Calculated properties

We ran DD-r²SCAN + one-dimensional multiphonon theory with HSE06 coupling on a Vac_Si-Vac_N pair in β-trisilicon tetranitride (3-fold Si-coordinated N site, mean distance 1.74 Å, total magnetic moment 1 μB for q = 0 and 0 μB for q = -1, metastable configuration for q = 0) (remark: from an extrapolated curve; near or past the s-wave limit, so it only shows fast capture; such values missed their lab check badly, and real capture can be far faster) and found that its σp (direct multiphonon, 300 K, q = -1) is 1.9e-14 cm².
We ran r²SCAN + one-dimensional multiphonon theory with HSE06 coupling on As on Si's site next to C on Si's site in diamond cubic Si (Fd-3m) (net spin 1 μB at charge 0 and 0 μB at charge -1) (remark: the pair isn't bound at some charges; from an extrapolated curve; such values missed their lab check badly, and real capture can be far faster) and found that its direct multiphonon electron capture cross-section at 300 K, charge state 0 is 1.3e-14 cm².
When P_O in baddeleyite-type hafnium dioxide (3-coordinate O site, mean O–Hf bond length 2.08 Å, spin-only moments 0 μB (charge +1) and 1 μB (charge 0)) is calculated with r²SCAN + one-dimensional multiphonon theory with HSE06 coupling (remark: it has rearranged away from the named sites; a lower electronic state was found; one charge is never the lowest (negative U); the carrier changes its orbital on the way; the host also self-traps holes; such values missed their lab check badly, and real capture can be far faster), the σp (direct multiphonon, 300 K, q = 0) is 9.9e-19 cm².
When P_Si in alpha-quartz silicon dioxide (spin state with total moment 1 μB for defect charge 0 and 0 μB for defect charge -1, metastable form of the defect at charge -1) is calculated with HISS + one-dimensional multiphonon theory with HSE06 coupling (remark: one charge is never the lowest (negative U); such values missed their lab check badly, and real capture can be far faster), the direct multiphonon electron capture cross-section at 300 K, charge state 0 is 6.2e-14 cm².
When W on In's site in InGaZnO4 (P2/m) (with its cations ordered, on the In site with 6 O neighbours at a mean 2.19 Å, net spin 1 μB at charge +2 and 2 μB at charge +1) is calculated with DD-r²SCAN + one-dimensional multiphonon theory with HSE06 coupling (remark: other routes probably dominate; such values missed their lab check badly, and real capture can be far faster), the direct multiphonon electron capture cross-section at 300 K, charge state +2 is 2.3e-14 cm².
We ran HSE06 + one-dimensional multiphonon theory on S_O in m-zirconium oxide (3-coordinate O site, mean O–Zr bond length 2.09 Å, spin-only moments 0 μB (charge +4) and 1 μB (charge +3)) (remark: it has rearranged away from the named sites; one charge is never the lowest (negative U); one vibration describes it poorly; the host also self-traps holes; the repulsion is overstated; depends on where the coupling is taken; such values missed their lab check badly, and real capture can be far faster) and found that its σp (direct multiphonon, 300 K, q = +3) is 3.3e-22 cm², its σp (direct multiphonon, 150 K, q = +3) is 3.2e-24 cm², its σp (direct multiphonon, 450 K, q = +3) is 2.9e-21 cm², its hole capture coefficient Cp at 300 K by direct multiphonon capture, initial charge state +3 is 2.1e-15 cm³/s and its apparent activation energy Eσ for hole capture at charge +3, from the cross-section near 300 K is 0.15 eV.
When Vac_In in bixbyite indium sesquioxide (No. 206) (6-coordinate In site, mean In–O bond length 2.19 Å, spin-only moments 1 μB (charge 0) and 0 μB (charge -1)) is calculated with HISS + one-dimensional multiphonon theory with HSE06 coupling (remark: one charge is never the lowest (negative U); the host also self-traps holes; other routes probably dominate; such values missed their lab check badly, and real capture can be far faster), the σp (direct multiphonon, 300 K, q = -1) is 1.8e-16 cm².
When Feᵢ in 4H-carborundum (spin state with total moment 2 μB for defect charge +2 and 3 μB for defect charge +1, metastable form of the defect at charge +2) is calculated with HSE06 + one-dimensional multiphonon theory (remark: a lower electronic state was found; such values missed their lab check badly, and real capture can be far faster), the σp (direct multiphonon, 300 K, q = +1) is 6e-18 cm², the σp (direct multiphonon, 150 K, q = +1) is 1.1e-18 cm², the σp (direct multiphonon, 450 K, q = +1) is 1.2e-17 cm², the hole capture coefficient Cp at 300 K by direct multiphonon capture, initial charge state +1 is 5.5e-11 cm³/s and the apparent activation energy Eσ for hole capture at charge +1, from the cross-section near 300 K is 0.05 eV.
We ran HSE06 + one-dimensional multiphonon theory on Rhᵢ in hexagonal gallium(III) nitride (spin state with total moment 1 μB for defect charge 0 and 0 μB for defect charge -1, metastable form of the defect at charge 0) (remark: other routes probably dominate; such values missed their lab check badly, and real capture can be far faster) and found that its direct multiphonon electron capture cross-section at 300 K, charge state 0 is 9e-18 cm², its direct multiphonon electron capture cross-section at 150 K, charge state 0 is 1.3e-17 cm², its direct multiphonon electron capture cross-section at 450 K, charge state 0 is 7.2e-18 cm², its nonradiative electron capture coefficient at 300 K, direct multiphonon emission, for a center initially in charge state 0 is 2.3e-10 cm³/s and its Eσ for electron capture near 300 K, initial charge state q = 0 is -0.01 eV.
When a vacancy of O in hexagonal La2O3 (P-3m1) (on the O site with 6 La neighbours at a mean 2.73 Å, net spin 0 μB at charge 0 and 1 μB at charge -1) is calculated with DD-r²SCAN + one-dimensional multiphonon theory with HSE06 coupling (remark: one charge is never the lowest (negative U); from an extrapolated curve; such values missed their lab check badly, and real capture can be far faster), the direct multiphonon electron capture cross-section at 300 K, charge state 0 is 4.8e-15 cm².
When Os on Ge's site in diamond-cubic Ge (Fd-3m) (net spin 0 μB at charge 0 and 1 μB at charge -1) is calculated with r²SCAN + one-dimensional multiphonon theory with HSE06 coupling (remark: one charge would lose its carrier to a band; depends on the cell's size; such values missed their lab check badly, and real capture can be far faster), the direct multiphonon electron capture cross-section at 300 K, charge state 0 is 2.2e-17 cm².
We ran HISS + one-dimensional multiphonon theory with HSE06 coupling on Ag_Ga in β-gallia (6-coordinate Ga site, mean Ga–O bond length 2.00 Å, spin-only moments 1 μB (charge -1) and 0 μB (charge -2)) (remark: depends on where the coupling is taken; such values missed their lab check badly, and real capture can be far faster) and found that its direct multiphonon electron capture cross-section at 300 K, charge state -1 is 6.6e-17 cm².